The band of the O-H stretch of hydrogen-bonded OH bonded to two Hf (the higher in wavenumber of 2 such; one mode per cell) at the reacting site after the step N-H* + MoO2Cl2 → N-MoO2Cl* + HCl on aminated monoclinic HfO₂(001) with 3.8 bridging NH₂ and 3.8 bridging OH per nm² (lateral cell size 1.1 nm²) was studied in rev-vdW-DF2 (remark: not checked against measurements; the product may have lower forms), where its surface-normal component of the infrared intensity per cell equals 0.6 km/mol. The band of the O-C stretch of CH3 bonded to O (the 2nd highest in wavenumber of 3 such; one mode per cell) at the reacting site before the step O-Hf(OMe)3* + H2O → O-Hf(OH)(OMe)2* + MeOH (earlier: Hf(OMe)4 monomer binds at O-H and loses OMe as MeOH) on α-cristobalite SiO₂(101) surface with 4.9 single silanol groups per nm² (lateral cell size 1.6 nm²) was studied in rev-vdW-DF2 (remark: not checked against measurements), where its surface-normal component of the infrared intensity per cell equals 27 km/mol. The band of the C-Si stretch of SiH3 bonded to C (mixed with the symmetric Si-C stretch of C bonded to four Si; one mode per cell) at the reacting site after the step Si2H6(g) → SiH3* + SiH3* (at the two atoms of one dimer (bare Si and bare C)) on otherwise H-covered Si(001)-2×1 (2.4 nm² cell) was studied in r²SCAN+rVV10 (remark: not checked against measurements; the product may have lower forms), where its surface-normal component of the infrared intensity per cell equals 19 km/mol. The band of the C-H stretch of CH3 bonded to N (the higher in wavenumber of 2 such; 2 modes per cell) at the reacting site after the step SiMe3(NMe2) → SiMe3* + NMe2* on bare W(110) (1.1 nm² cell) was studied in PBEsol (remark: not checked against measurements; the product may have lower forms), where its surface-normal component of the infrared intensity per cell equals 41 km/mol. Within r²SCAN+rVV10, the band of the Pt-C stretch of CH3 bonded to Pt (mixed with the Pt-C stretch of CH3 bonded to two Mo and Pt; one mode per cell) at the reacting site after the step Pt(MeCp)Me3 → Pt(MeCp)Me2* + Me* on pristine Mo(110) (lateral cell size 1.1 nm²) (remark: not checked against measurements; other bonds also changed, which the equation doesn't show; the product may have lower forms) is found to have a surface-normal component of the infrared intensity per cell of 1.6 km/mol. Within r²SCAN+rVV10, the band of the O-H stretch of OH bonded to two Al (the lower in wavenumber of 2 such; one mode per cell) at the reacting site before the step O-H* + Si(nPr)Cl3 → O-Si(nPr)Cl2* + HCl on hydroxylated α-Al₂O₃(0001) (15.3 bridging OH/nm²) (lateral cell size 1.4 nm²) (remark: not checked against measurements) is found to have a surface-normal component of the infrared intensity per cell of 7.1 km/mol. Within rev-vdW-DF2, the band of the C-C stretch of CH3 bonded to C (mixed with the rock of CH3 bonded to C; bend of CH bonded to two C and Ru; one mode per cell) at the reacting site after the step Ru(EtCp)2 → C14H17Ru* + H* (Ru(EtCp)2 dissociates at a C-H bond of an ethyl's CH3) on Ir(111) with fcc-site O at one-quarter-monolayer coverage in a (2×2) arrangement (lateral cell size 1.0 nm²) (remark: not checked against measurements; the product may have lower forms) is found to have a surface-normal component of the infrared intensity per cell of 0.0 km/mol. Within rev-vdW-DF2, the band of the bend of OH bonded to two Zn (the lower in wavenumber of 2 such; one mode per cell) at the reacting site before the step O-SiH3* + H2O → O-SiH2(OH)* + H2 (earlier: SiH3(NiPr2) binds at O-H and loses NiPr2 as HNiPr2) on amorphous InGaZnO4 with 6.9 OH per nm² (1.2 nm² cell) (remark: not checked against measurements; one small patch, and a learned potential made the glass) is found to have a surface-normal component of the infrared intensity per cell of 0.0 km/mol. The band of the Al-N stretch of NH2 bonded to Al (mixed with the rock of NH2 bonded to Al; motion of the slab's own bonds; 5 modes per cell) at the reacting site after the step N-H* + MoO2Cl2 → N-MoO2Cl* + HCl on AlN(101̄0) with all Al on-top sites singly occupied by NH₂ and all N on-top sites by H (lateral cell size 0.9 nm²) was studied in r²SCAN+rVV10 (remark: not checked against measurements; the product may have lower forms), where its surface-normal component of the infrared intensity per cell equals 37 km/mol. The band of the antisymmetric N-H stretch of NH2 bonded to Si (one mode per cell) at the reacting site after the step Ru(chd)(CO)3 → Ru(chd)(CO)2* + CO (chd = 1,3-cyclohexadiene) on (0001)-oriented β-Si₃N₄ with 6.0 NH₂ and 6.0 NH surface species per nm² (lateral cell size 1.5 nm²) was studied in PBEsol (remark: not checked against measurements; the product may have lower forms), where its surface-normal component of the infrared intensity per cell equals 0.7 km/mol. The band of the antisymmetric Ge-H stretch of GeH3 bonded to Si (4 modes per cell) at the reacting site after the step Ge2H6(g) → GeH3* + GeH3* (at the two atoms of one dimer (bare Si and bare Si)) on 2×1-reconstructed (001) face of Si₀.₅Ge₀.₅ otherwise covered with hydrogen (lateral cell size 2.5 nm²) was studied in r²SCAN+rVV10 (remark: not checked against measurements; the product may have lower forms), where its surface-normal component of the infrared intensity per cell equals 26 km/mol. The band of the bend of GeH bonded to three Ge (2 modes per cell) at the reacting site before the step Ge-H* + Hf(NEtMe)4 → Ge-NEtMe* + HfH(NEtMe)3 on (2×1)-reconstructed Ge(100) surface with each dimer atom capped by a single H (lateral cell size 1.3 nm²) was studied in rev-vdW-DF2 (remark: not checked against measurements), where its surface-normal component of the infrared intensity per cell equals 0.3 km/mol. Within rev-vdW-DF2, the band of the Si-H stretch of SiH bonded to three Rh (one mode per cell) at the reacting site after the step SiH2Cl* → SiH2* + Cl* (earlier: SiH2Cl2 dissociates at its bond to Cl) on bare Rh(111) (1.0 nm² cell) (remark: not checked against measurements; the product may have lower forms) is found to have a surface-normal component of the infrared intensity per cell of 29 km/mol. The band of the torsion of SH bonded to Zn (mixed with the torsion of SH2 bonded to Zn; one mode per cell) at the reacting site before the step S-H* + HfCl4 → S-HfCl3* + HCl on zincblende ZnS(110) surface with one H₂S adsorbed per surface Zn atom and 1/3 of the molecules dissociated to SH + H (lateral cell size 1.2 nm²) was studied in PBEsol (remark: not checked against measurements; less sure, as it couples to atoms that were held), where its surface-normal component of the infrared intensity per cell equals 0.3 km/mol.